Calculated properties

Crystal	Symmetry	Case	Theory	Result
Ba2CaZn3O3S3	R3, rhombohedral	-4.5% biaxial strain parallel to (0001)	r²SCAN	static dielectric constant ε_0 10.3
zinc blende aluminum phosphide	F-43m, cubic	under uniaxial strain of +3.6% in the [111] direction	r²SCAN	cell volume per atom 21.0 Å³ per atom